First-principles data

amorphous Sb29Ge20Te44Se7 by r2SCAN+rVV10 (remark: a learned potential made the glass; this method failed its lab check; its conductivities tend to be low) → Allen–Feldman κ at 100 K 0.153 W/mK, Allen–Feldman κ at 150 K 0.160 W/mK, Allen–Feldman κ at 200 K 0.162 W/mK, Allen–Feldman κ at 250 K 0.163 W/mK, Allen–Feldman κ at 400 K 0.165 W/mK, Allen–Feldman κ at 500 K 0.165 W/mK
amorphous Pb50Bi30Te20 oxide by r2SCAN+rVV10 (remark: a learned potential made the glass; this method failed its lab check; its conductivities tend to be low) → Allen–Feldman κ at 600 K 0.378 W/mK
amorphous Si53N30H17 at 2.178 g/cm³ by r2SCAN+rVV10 (remark: a learned potential made the glass; this method failed its lab check; its conductivities tend to be low) → Allen–Feldman κ at 100 K 0.346 W/mK, Allen–Feldman κ at 150 K 0.491 W/mK, Allen–Feldman κ at 200 K 0.588 W/mK, Allen–Feldman κ at 250 K 0.654 W/mK, Allen–Feldman κ at 400 K 0.760 W/mK, Allen–Feldman κ at 500 K 0.793 W/mK
amorphous Zr₀.₆₁Al₀.₃₉O₀.₈₃N₀.₆₅ by r2SCAN+rVV10 (remark: a learned potential made the glass; this method failed its lab check; its conductivities tend to be low) → Allen–Feldman κ at 600 K 1.19 W/mK
amorphous Ag₁₅As₁₅Sb₂₀Se₅₀ (at.%) by r2SCAN+rVV10 (remark: a learned potential made the glass; this method failed its lab check; its conductivities tend to be low) → Allen–Feldman κ at 600 K 0.176 W/mK
amorphous Si₀.₆₈Ca₀.₃₂O₁.₂₆N₀.₂₈ by r2SCAN+rVV10 (remark: a learned potential made the glass; this method failed its lab check; its conductivities tend to be low) → Allen–Feldman κ at 100 K 0.443 W/mK, Allen–Feldman κ at 150 K 0.614 W/mK, Allen–Feldman κ at 200 K 0.730 W/mK, Allen–Feldman κ at 250 K 0.811 W/mK, Allen–Feldman κ at 400 K 0.951 W/mK, Allen–Feldman κ at 500 K 1.00 W/mK
amorphous Ge₂₂As₄₄Se₃₄ (at.%) by r2SCAN+rVV10 (remark: a learned potential made the glass; this method failed its lab check; its conductivities tend to be low) → Allen–Feldman κ at 600 K 0.169 W/mK
amorphous C₅₄Si₄₆ (density 2.310 g/cm³) by r2SCAN+rVV10 (remark: a learned potential made the glass; this method failed its lab check; its conductivities tend to be low) → Allen–Feldman κ at 600 K 1.22 W/mK
amorphous (La₂O₃)₀.₃₉₉(HfO₂)₀.₆₀₁ by r2SCAN+rVV10 (remark: a learned potential made the glass; this method failed its lab check; its conductivities tend to be low) → Allen–Feldman κ at 100 K 0.414 W/mK, Allen–Feldman κ at 150 K 0.551 W/mK, Allen–Feldman κ at 200 K 0.646 W/mK, Allen–Feldman κ at 250 K 0.709 W/mK, Allen–Feldman κ at 400 K 0.804 W/mK, Allen–Feldman κ at 500 K 0.831 W/mK
amorphous (Ta₂O₅)₀.₄₄₉(BaO)₀.₂₁₇(ZrO₂)₀.₁₈₈(GeO₂)₀.₁₄₅ by r2SCAN+rVV10 (remark: a learned potential made the glass; this method failed its lab check; its conductivities tend to be low) → Allen–Feldman κ at 100 K 0.333 W/mK, Allen–Feldman κ at 150 K 0.443 W/mK, Allen–Feldman κ at 200 K 0.523 W/mK, Allen–Feldman κ at 250 K 0.583 W/mK, Allen–Feldman κ at 400 K 0.684 W/mK, Allen–Feldman κ at 500 K 0.718 W/mK
amorphous Ge₁₀Sb₃₆Te₅₄ (at.%) by r2SCAN+rVV10 (remark: a learned potential made the glass; this method failed its lab check; its conductivities tend to be low) → Allen–Feldman κ at 600 K 0.154 W/mK
amorphous Hf₀.₅₄Sc₀.₄₆O₀.₇₁N₀.₇₁ by r2SCAN+rVV10 (remark: a learned potential made the glass; this method failed its lab check; its conductivities tend to be low) → Allen–Feldman κ at 100 K 0.396 W/mK, Allen–Feldman κ at 150 K 0.557 W/mK, Allen–Feldman κ at 200 K 0.680 W/mK, Allen–Feldman κ at 250 K 0.769 W/mK, Allen–Feldman κ at 400 K 0.911 W/mK, Allen–Feldman κ at 500 K 0.955 W/mK
amorphous Si₈₆N₁₄ (density 2.564 g/cm³) by r2SCAN+rVV10 (remark: a learned potential made the glass; this method failed its lab check; its conductivities tend to be low) → Allen–Feldman κ at 100 K 0.454 W/mK, Allen–Feldman κ at 150 K 0.612 W/mK, Allen–Feldman κ at 200 K 0.705 W/mK, Allen–Feldman κ at 250 K 0.762 W/mK, Allen–Feldman κ at 400 K 0.837 W/mK, Allen–Feldman κ at 500 K 0.857 W/mK
amorphous HfO₂-ZrO₂ (molar ratio 54:46) by r2SCAN+rVV10 (remark: a learned potential made the glass; this method failed its lab check; its conductivities tend to be low) → Allen–Feldman κ at 600 K 1.03 W/mK
amorphous (Ta₂O₅)₀.₃₀₂(Al₂O₃)₀.₂₈₆(TiO₂)₀.₄₁₃ by r2SCAN+rVV10 (remark: a learned potential made the glass; this method failed its lab check; its conductivities tend to be low) → Allen–Feldman κ at 100 K 0.386 W/mK, Allen–Feldman κ at 150 K 0.558 W/mK, Allen–Feldman κ at 200 K 0.687 W/mK, Allen–Feldman κ at 250 K 0.783 W/mK, Allen–Feldman κ at 400 K 0.949 W/mK, Allen–Feldman κ at 500 K 1.00 W/mK
amorphous Al₀.₇₉Zr₀.₂₁O₁.₀₇N₀.₃₆ by r2SCAN+rVV10 (remark: a learned potential made the glass; this method failed its lab check; its conductivities tend to be low) → Allen–Feldman κ at 600 K 1.56 W/mK
amorphous (Al₂O₃)₀.₅₂₄(Y₂O₃)₀.₃₈₁(ZrO₂)₀.₀₉₅ by r2SCAN+rVV10 (remark: a learned potential made the glass; this method failed its lab check; its conductivities tend to be low) → Allen–Feldman κ at 100 K 0.464 W/mK, Allen–Feldman κ at 150 K 0.673 W/mK, Allen–Feldman κ at 200 K 0.825 W/mK, Allen–Feldman κ at 250 K 0.934 W/mK, Allen–Feldman κ at 400 K 1.11 W/mK, Allen–Feldman κ at 500 K 1.17 W/mK
amorphous Ge₂₄Sb₁₉Se₄₄S₁₃ (at.%) by r2SCAN+rVV10 (remark: a learned potential made the glass; this method failed its lab check; its conductivities tend to be low) → Allen–Feldman κ at 600 K 0.158 W/mK
amorphous Ge₁₈Si₃₀Te₃₆Se₁₆ (at.%) by r2SCAN+rVV10 (remark: a learned potential made the glass; this method failed its lab check; its conductivities tend to be low) → Allen–Feldman κ at 600 K 0.146 W/mK
amorphous Si₀.₈₁Al₀.₁₂Y₀.₀₇O₀.₄₉N₀.₉₅ by r2SCAN+rVV10 (remark: a learned potential made the glass; this method failed its lab check; its conductivities tend to be low) → Allen–Feldman κ at 600 K 1.45 W/mK
amorphous Hf₀.₆₅Si₀.₃₅O₀.₈N₀.₈ by r2SCAN+rVV10 (remark: a learned potential made the glass; this method failed its lab check; its conductivities tend to be low) → Allen–Feldman κ at 600 K 0.838 W/mK
amorphous Ge₁₄Sb₃₇S₄₉ (at.%) by r2SCAN+rVV10 (remark: a learned potential made the glass; this method failed its lab check; its conductivities tend to be low) → Allen–Feldman κ at 100 K 0.147 W/mK, Allen–Feldman κ at 150 K 0.160 W/mK, Allen–Feldman κ at 200 K 0.167 W/mK, Allen–Feldman κ at 250 K 0.170 W/mK, Allen–Feldman κ at 400 K 0.175 W/mK, Allen–Feldman κ at 500 K 0.176 W/mK
amorphous Ag₁₀Ge₁₇Se₄₅S₂₈ (at.%) by r2SCAN+rVV10 (remark: a learned potential made the glass; this method failed its lab check; its conductivities tend to be low) → Allen–Feldman κ at 600 K 0.158 W/mK
amorphous As₄₅S₅₅ (at.%) by r2SCAN+rVV10 (remark: a learned potential made the glass; this method failed its lab check; its conductivities tend to be low) → Allen–Feldman κ at 600 K 0.188 W/mK
amorphous Hf55Al25Si13Ti7 oxide by r2SCAN+rVV10 (remark: a learned potential made the glass; this method failed its lab check; its conductivities tend to be low) → Allen–Feldman κ at 600 K 0.982 W/mK
amorphous Al39Hf37Zr24 oxide by r2SCAN+rVV10 (remark: a learned potential made the glass; this method failed its lab check; its conductivities tend to be low) → Allen–Feldman κ at 600 K 1.12 W/mK
amorphous ZrO₂-HfO₂ (molar ratio 57:43) by r2SCAN+rVV10 (remark: a learned potential made the glass; this method failed its lab check; its conductivities tend to be low) → Allen–Feldman κ at 600 K 1.10 W/mK
amorphous (Al₂O₃)₀.₇₄₃(B₂O₃)₀.₀₉₅(Li₂O)₀.₀₆₇(SiO₂)₀.₀₉₅ by r2SCAN+rVV10 (remark: a learned potential made the glass; this method failed its lab check; its conductivities tend to be low) → Allen–Feldman κ at 600 K 1.63 W/mK
amorphous Si59Mg33Al8 oxide by r2SCAN+rVV10 (remark: a learned potential made the glass; this method failed its lab check; its conductivities tend to be low) → Allen–Feldman κ at 600 K 1.21 W/mK
amorphous (Ta₂O₅)₀.₄₈₁(ZrO₂)₀.₄(SiO₂)₀.₁₁₉ by r2SCAN+rVV10 (remark: a learned potential made the glass; this method failed its lab check; its conductivities tend to be low) → Allen–Feldman κ at 600 K 0.898 W/mK
amorphous (TiO₂)₀.₇₅(Al₂O₃)₀.₂₅ by r2SCAN+rVV10 (remark: a learned potential made the glass; this method failed its lab check; its conductivities tend to be low) → Allen–Feldman κ at 600 K 1.54 W/mK
amorphous As26S74 by r2SCAN+rVV10 (remark: a learned potential made the glass; this method failed its lab check; its conductivities tend to be low) → Allen–Feldman κ at 600 K 0.178 W/mK